We ran DD-PBE0 on HSE06 geometries on a substitutional Cr impurity in alpha-Ge (at the measured lattice, charge 0, spin 1, about Td symmetry, nucleus: Cr with 4 Ge at 2.47 to 2.48 Å, part of the defect and with the most spin) (remark: may be spin-contaminated) and found that its atomic spin population (Voronoi partitioning) is 3.154 electrons.
We ran DFT-PBEsol on Si3N4 (P31c) (α-Si3N4-type structure, in tension along [10-10], other stresses relaxed) and found that its true stress at 1% elongation is 3.35 GPa, its true stress at 2.5% elongation is 8.45 GPa, its true stress at 5% elongation is 17.0 GPa, its true stress at 7.5% elongation is 25.5 GPa, its true stress at 10% elongation is 33.7 GPa and its true stress at 12.5% elongation is 41.2 GPa.
We ran PBE0-D3(BJ)//ωB97X-D3(BJ) on the gas-phase abstraction reaction between Ru(CH2CHCHCH2)(PhEt) and Br yielding Ru(cyclo[C(CHCH3)CHCHCHCHCH])(CH2CHCHCH2) plus HBr (PhEt: ethylbenzene) (remark: the same calculation in ωB97M-V missed its lab check on transition metals' reaction enthalpies) and found that its heat of reaction ΔH at 298 K is 0.3 kJ/mol.
We ran DFT-r2SCAN on a Zn atom (bonded to 4 O; 3.28 Å from the defect) at an O vacancy with one H 3.9 Å away (charge -1; as H on metal; the missing O was bonded to 1 In and 3 Zn; the metals nearest to the vacant site are In at 1.7 Å, Zn at 1.8 Å, In at 2.4 Å, In at 2.5 Å and Zn at 3.2 Å) in In-Zn-O in the amorphous phase (In:Zn at. ratio 1:2) (remark: not checked against measurements; a learned potential made the glass; it may ionize in a larger cell; metals trap two of the electrons, and in HSE06 such forms are almost never as stable as charge +1; includes a lasting rearrangement of the glass; without the cell's charged background, about 0.2 eV higher per unit of positive charge; with the core hole its sign may differ) and found that its ΔE_B(Zn 1s, initial state) with respect to the pristine-film Zn average is 0.02 eV and its initial-state zinc 1s core-electron binding energy minus that of the same atom without the defect is 0.12 eV.
We ran HSE06-D3(BJ)//r2SCAN+rVV10 on the etch step Cl2(g) → Cl (held as an anion, near the surface but with no covalent bond to it) + Cl (on the site's own Ge and its neighbour Si), with the surface's Ge-Si (the named bond) parted (the first reaction of Cl2 near the Ge-Si dimer bond of (*Si)2(*SiCl)GeCl) on Si0.5Ge0.5(100)-(2×1), with one Cl on each dimer atom (near the site: one Si atom starts bonded to Cl at 2.04, Ge at 2.38, Ge at 2.39, Ge at 2.46 Å, 1.22 nm² cell) (remark: not checked against measurements; one random arrangement of the alloy) and found that its pre-reaction adsorption energy, negative for a bound state is -0.21 eV and its reaction energy referenced to the separated reactants is -0.03 eV.
We ran rev-vdW-DF2 on an ordered monolayer of the aminosilane C16H34F3NSi (O-H* + R-SiMe2(NMe2) → O-SiMe2R* + HNMe2, R = 12,12,12-trifluorododecyl) on OH-terminated α-Al2O3(0001) with a bridging OH density of 15.3 nm⁻² (2.56 molecules/nm², 2 per cell) and found that its number of gauche defects in the tails is 0 per cell, its average number of bonds between adsorbate and surface, N_b is 1 per molecule and its average length of the bonds between the molecule's silicon and surface oxygen is 1.68 angstrom.
When N on S's site next to N on S's site in 2H-WS2 (P63/mmc) (2H polytype, at the measured lattice, charge 0, Cs symmetry, local vibrational mode: the 6th highest of 8, shared by the defect's N and N) is calculated with DFT-r2SCAN, the mode kinetic energy fraction on one of the two defect N atoms is 0.63, the fraction of the mode's kinetic energy on the other of the two defect N atoms is 0.33 and the angle of the mode eigenvector to the crystallographic c axis at one of the defect's two nitrogen atoms is 89 degrees.
When the reaction CH3OH* → CH2OH* + H* on Mo(110) precovered with 2.9 (CH3)3CN per nm² (1.75 nm² cell) is calculated with rev-vdW-DF2 (remark: this method missed its lab check on clean surfaces' barriers), the forward activation barrier from the adsorbed reactant is 0.81 eV, the E_a,rev (from separately adsorbed products) is 1.52 eV and the transition-state energy referenced to the vapour-phase reactant is 0.34 eV.